| crystal | space group | functional | result |
|---|---|---|---|
| AlP | R-3m | PET-MAD-S 1.6+D3(BJ) (machine-learned potential) | second-order elastic constant C44 29.39 GPa |
| ZrLi5NAs2 | P4/mmm | MACE-MPA-0 (machine-learned potential) | second-order elastic constant C44 39.65 GPa |
| NbMo3C2N2 | P3m1 | PET-MAD-S 1.6 (machine-learned potential) | second-order elastic constant C44 177.9 GPa; ν_H 0.241; longitudinal sound velocity v_l (polycrystalline) 7.534 km/s; aggregate shear-wave velocity V_S 4.404 km/s; elastic Debye temperature θ_D 664.2 K |
| AlGa2P2Sb | P3m1 | SevenNet-0 (machine-learned potential) | second-order elastic constant C44 20.54 GPa; ν_H 0.335; Vickers hardness (empirical model) 3.649 GPa; longitudinal sound velocity v_l (polycrystalline) 4.830 km/s; aggregate shear-wave velocity V_S 2.406 km/s; elastic Debye temperature θ_D 281.8 K |